Calculated properties

Calculations on Ba₂MnP₂O₈ in C2/m (-0.8% biaxial strain parallel to (001)) with HSE yield a calculated band gap of 3.5 eV.